DFT results

Compound, Symmetry, Case, Method, Remark, Result
alpha-Al2O3, R-3c, "Ta on Al's site, net spin 3 μB at charge -1 and 2 μB at charge -2", HSE06 hybrid DFT, "one vibration describes it poorly; such barriers missed their lab check, and real ones can be far lower", "Eb,n (classical, CC diagram, q = -1 before capture) 1.08 eV"
rutile titania, P42/mnm, "Ru on the Ti site (Ru_{Ti}), N↑ − N↓ equivalent to 1 μB at q = +3 and 2 μB at q = +2", HSE06 hybrid DFT, "depends on the cell's size; from an extrapolated curve; such barriers missed their lab check, and real ones can be far lower", "Eb,n (classical, CC diagram, q = +3 before capture) 1.89 eV; non-radiative electron-capture barrier by Marcus theory, starting from charge state +3 1.58 eV"
β-gallia, -, "pair made of C on the O site and an O monovacancy (C_{O}–V_{O}), on O bonded to 4 Ga at 2.01 Å on average and O bonded to 3 Ga at 1.87 Å on average, magnetization 1 μB per cell at charge +3 and 0 μB per cell at charge +2", DD-r2SCAN, "one charge is never the lowest (negative U); the pair isn't bound at some charges; such barriers missed their lab check, and real ones can be far lower", "Eb,n (classical, CC diagram, q = +3 before capture) 1.02 eV; non-radiative electron-capture barrier by Marcus theory, starting from charge state +3 1.00 eV"